With r²SCAN on HSE06 geometries, we obtain for a nearest-neighbor Cl$_\text{C}$–Mg$_\text{Si}$ pair in 4H-SiC (P6$_{3}$mc) (4H polytype, charge 0, spin 1/2, on the hexagonal site of C and the quasi-cubic site of Si, about C1 symmetry, nucleus: C with 4 Si at 1.85 to 1.90 Å, 4.36 Å from the atom with the most spin) a net spin within the atom's Voronoi cell of 0.013 electrons.
Calculations on an extra Ge atom in amorphous SiO2 with one OH group to six Si (charge 0, mean over cells) with DFT (r2SCAN) (remark: the glass is a bond-switching model) yield a Bader charge of germanium (Ge) at the saddle point of the diffusion hop of 0.88 e, a M$_{tot}$ (migration transition state) of 0.0 Bohr magnetons, a first-neighbor distance of Ge at the saddle point for migration of 1.80 Å and an elastic strain energy of the glass network at the migration transition state of 5.27 eV.
With HSE06 on r²SCAN geometries, we obtain for an In atom (bonded to 5 O; 2.70 Å from the defect) at interstitial H (charge +1; as a hydroxyl; nearest metals Zn at 2.5 Å, Ga at 2.6 Å, In at 2.6 Å, In at 2.7 Å and In at 2.7 Å) in amorphous In-Ga-Zn-O (In:Ga:Zn = 2:3:1) (remark: such values missed their lab check, which had only other elements; a learned potential made the glass) a quadrupole coupling constant C_Q of ¹¹⁵In of 120 MHz.
With DFT (r2SCAN), we obtain for an H atom (neighbours In at 1.87 Å (which has 6 O), In at 2.14 Å (5 O); nearest O at 2.44 and 2.59 Å; H at 2.20 Å) at an O vacancy holding two H (charge 0; as two H on metals; the missing O was bonded to 3 In and 1 Ga; nearest metals In at 2.1 Å, Ga at 2.2 Å, In at 2.3 Å, In at 2.4 Å and In at 3.3 Å) in amorphous oxide of In and Ga in the atomic ratio 3:1 (remark: such values missed their lab check, which had only other elements; a learned potential made the glass) a ²H NMR quadrupolar coupling parameter C_Q of 0.032 MHz and a η$_{Q}$ of 0.64.
With r²SCAN+rVV10//rev-vdW-DF2, we obtain for I transfer to the surface (AlI$_{3}$* → AlI$_{2}$* + I*) on the Al-terminated Al$_{3}$Ti(110) slab with a preadsorbed Ti layer of 17.9 atoms nm⁻² (lateral cell area: 1.4 nm²) (remark: the same calculation in rev-vdW-DF2 missed its lab check on clean surfaces' barriers; the surface itself rearranges; the program warned about an electronic state; an adsorbate has partly split; it may split as it lands; the saddle is mainly another motion than the bond's breaking; further bonds break past the saddle) an activation energy from the adsorbed reactant of 0.07 eV.
Calculations on an O atom (bonded to 2 In and 1 Ga; 2.93 Å from the defect) at interstitial H (charge +1; as a hydroxyl; nearest metals In at 2.6 Å, In at 2.7 Å, In at 2.7 Å, In at 3.0 Å and In at 3.1 Å) in amorphous In-Ga-Zn oxide (In:Ga:Zn = 4:1:1) with HSE06 on r²SCAN geometries (remark: such values missed their lab check; a learned potential made the glass) yield a ¹⁷O NMR quadrupolar coupling parameter C_Q of 5.91 MHz.
Calculations on Pt(C2H4)F5 adsorbed on Pt(111) with RPBE//rev-vdW-DF2 (remark: the same calculation in rev-vdW-DF2 missed its lab check; some starts fell apart, so it may be short-lived) yield a ΔE$_{f}$ [Pt(s), CH$_{4}$(g), HF(g), H$_{2}$(g) reference] of 7.03 eV.
With rev-vdW-DF2//r²SCAN+rVV10, we obtain for the reaction O(surface) + 1/2 S2(g) → S(surface) + 1/2 O2(g) on initially bare rutile SnO2(110), after replacing 2.3 O per nm² by S (A = 1.29 nm² per surface cell) (remark: not checked against measurements; sensitive to the slab's thickness) an integral reaction energy at this coverage, averaged from zero coverage of 1.04 eV.
Calculations on gaseous Ni(OH)(dmamp)⁺ (doublet, cation of: (1-dimethylamino-2-methyl-2-propoxo)(hydroxo)nickel) with B2GP-PLYP-D3(BJ)//ωB97X-D3(BJ) (remark: spin-contaminated) yield an E$_{elec}$(S = 3/2) − E$_{elec}$(S = 1/2) of 0.23 eV.
With RPBE//r²SCAN+rVV10, we obtain for the etch reaction NiO(s) + 2 HCl(g) + PMe3(g) → NiCl2(PMe3)(g) + H2O(g) of bulk crystalline NiO (Fm-3m) (remark: only r2SCAN+rVV10 has a lab check's verdict; a structure isn't fully relaxed; another spin state is close in energy) a ΔE$_{overall}$ per atom removed of -1.75 eV.
Calculations on the reaction O-SiH(NMe2)2* + OH → O-SiH(NMe2)(NMeCH2)* + H2O (hydrogen abstraction by a radical; following O-H* + SiH(NMe2)3 → O-SiH(NMe2)2* + HNMe2; the grafted Si is bonded to one O of the surface) on α-cristobalite SiO2(101) with 4.9 single silanols per nm² (1.63 nm² cell) with r²SCAN+rVV10 yield an E$_{HOMO}$ (slab, vs. vacuum, before reaction) of -5.45 eV, an E$_{LUMO}$ of the slab vs. vacuum (before the step) of -1.02 eV, a vacuum-aligned highest occupied eigenvalue of the slab in the final state without any gas-phase product of -3.59 eV and a vacuum-aligned lowest empty level of the slab after reaction and purge of any gaseous product of -1.31 eV.
Calculations on the point defect Fe$_\text{i}$ in indium nitride InN (1 × 10^20 defects per cm^3, each with charge +2 and 4 unpaired electrons, no scattering by free carriers, mean over crystal directions) with r²SCAN + T-matrix and Boltzmann transport (remark: this method missed its lab check on dopants that give free carriers; the defect's scattering is probably a little low; leaves out scattering by the defect's spin or reorientation) yield a LTC at room temperature with a 20 nm boundary MFP of 8.48 W/(m·K), a LTC at room temperature with a 100 nm boundary MFP of 16.6 W/(m·K) and a LTC at room temperature with a 1000 nm boundary MFP of 30.8 W/(m·K).
With HSE06 ΔSCF on r²SCAN geometries, we obtain for the metal atom (of those within 4 Å) whose 1s level changes most at an O vacancy (charge +2) in amorphous In-Ga-Zn-O (In:Ga:Zn = 1:1:2) (remark: not checked against measurements; a learned potential made the glass; most sites include a lasting rearrangement of the glass) an intersite spread in the chemical shift of the In 3d photoelectron binding energy (1σ, restricted to the 7 sites where that atom is In) of 0.46 eV.
Calculations on a self-supporting film (orientation (100), thickness 0.67 nm) of niobium phosphide NbP (I4$_{1}$md) (slab of 4 atomic layers, ordered Cl adlayer (2.6 atoms/nm²) on the top surface, 300 K, transport along [001]) with PBEsol + non-self-consistent spin-orbit coupling on rescaled r²SCAN geometries (remark: not checked against measurements) yield a ballistic-limit G/W of 2.04 G₀/nm, a ballistic conductance per unit area of 0.238 ×10¹⁵ S/m², a ballistic conductance per area normalized to the bulk value of 9.54, a ratio of electrical conductivity to that of the bulk for a common constant relaxation time of 7.38 and a G$_{bal}$/G$_{bal}$,clean along the same crystal direction of 0.889.
With r²SCAN+rVV10, we obtain for Si-alloyed BaZrO$_{3}$ perovskite with 1 Si on the Zr sublattice per 8 formula units (Cm structure under zero stress) (remark: not checked against measurements; its symmetry isn't settled) an average Ba bond length of 2.931 Å, a smallest nearest-neighbor distance around Ba of 2.848 Å, an ECN of Ba of 11.9, a maximum Ba displacement from the ideal position of 0.08 Å, an average Zr bond length of 2.084 Å and a smallest nearest-neighbor distance around Zr of 2.058 Å.
With rev-vdW-DF2//r²SCAN+rVV10, we obtain for the etch reaction GaF3(s) + 2 H2O(g) → GaF(OH)2(g) + 2 HF(g) of bulk crystalline GaF$_{3}$ (R-3c) (remark: only r2SCAN+rVV10 has a lab check's verdict) a ΔE$_{overall}$ per atom removed of 2.55 eV.
Calculations on an O atom (bonded to 4 In; 2.53 Å from the defect) at an O vacancy holding two H (charge 0; as two H on metals; the missing O was bonded to 1 In and 3 Zn; nearest metals Zn at 1.8 Å, In at 1.8 Å, Zn at 2.2 Å, Zn at 2.7 Å and In at 3.2 Å) in amorphous In-Zn oxide (In:Zn = 1:2) with HSE06 on r²SCAN geometries (remark: such values missed their lab check; a learned potential made the glass) yield a ¹⁷O NMR quadrupolar coupling parameter C_Q of -2.03 MHz.
With r²SCAN+rVV10, we obtain for KTaO$_{3}$ perovskite ((111)-oriented film under -2% biaxial strain, space group R-3m) (remark: not checked against measurements) a ΔE$_{strain}$ relative to the unstrained structure of 62.7 meV per formula unit and an average in-plane normal stress (positive in tension) of -8.1 GPa.
With r²SCAN ΔSCF on r²SCAN+rVV10 geometries, we obtain for an O atom (in O2Ru; bonded to Ru) of reacted RuO4 (split into ClO2Ru (with Cl from the slab, on Si) and 2 × O (on Si)) on Cl-terminated Si(111) (one Cl per top-layer Si atom) (θ = 0.87 nm⁻²) (remark: not checked against measurements; other products may be lower; less sure, as electrons probably drifted into a level that the hole pulls down) an O 1s XPS chemical shift referenced to the O atom bonded to Ru in the free RuO$_{4}$ molecule of -2.44 eV and a final-state relaxation contribution to the O 1s chemical shift from oxygen bonded to ruthenium in the free RuO$_{4}$ molecule of -2.67 eV.
With r²SCAN on HSE06 geometries, we obtain for a nearest-neighbor Al$_\text{Zr}$–W$_\text{Hf}$ pair in hafnium zirconium oxide HfZrO$_{4}$ (Pc) (polar orthorhombic phase, Hf and Zr in alternate (001) planes, charge -3, spin 1, about C1 symmetry, nucleus: O with 1 Al at 1.83 Å, 1 W at 2.09 Å and 1 Zr at 2.12 Å, 2.09 Å from the atom with the most spin) (remark: the sign means little, as η is near 1) a ¹⁷O C$_{Q}$ of 2.83 MHz.
Calculations on a nearest-neighbor P$_\text{Se}$–Re$_\text{W}$ pair in 2H-WSe$_{2}$ (P6$_{3}$/mmc) (2H polytype, at the measured lattice, charge 0, Cs symmetry, local vibrational mode: the 2nd highest of 3) with RPBE yield a harmonic vibrational frequency of 330 cm-1.
Calculations on an O atom (bonded to 2 Ga and 1 Zn; 3.95 Å from the defect) at interstitial H (charge -1; as H on metal; nearest metals Ga at 1.5 Å, Zn at 2.1 Å, Ga at 2.5 Å, Ga at 2.8 Å and Ga at 2.9 Å) in amorphous Ga-Zn oxide (Ga:Zn = 5:1) with DFT (r2SCAN) (remark: not checked against measurements; a learned potential made the glass; usually not the lowest form at this charge; without the cell's charged background, about 0.2 eV higher per unit of positive charge; with the core hole its sign may differ) yield an initial-state contribution to the O 1s binding energy shift from the average over O atoms in the defect-free film of -0.39 eV and an initial-state contribution to the O 1s binding energy shift, referenced to the same atom with no defect present of 0.02 eV.
Calculations on the gas-phase dissociation La(NH2)(NMe2)2 → La(NH2)(NMe2) + NMe2 with r²SCAN-D4//ωB97X-D3(BJ) (remark: not checked against measurements) yield a bond dissociation energy D_0 of 3.23 eV.
With harmonic transition-state theory on optB88-vdW//rev-vdW-DF2, we obtain for the reaction ZrI* + H* → Zr* + HI* on Al-terminated D023-ZrAl3(110) (remark: the same calculation in rev-vdW-DF2 missed its lab check on barriers; no saddle was found on the path) a log10 of the forward rate constant in site⁻¹ s⁻¹ at 200 °C and unit coverages of -13.6, a log10 of the forward rate constant in site⁻¹ s⁻¹ at 300 °C and unit coverages of -8.6, a log10 of the forward rate constant in site⁻¹ s⁻¹ at 400 °C and unit coverages of -5.2 and a lg(k$_{rev}$/s⁻¹) at 300 °C, site-normalised, unit coverages of 12.9.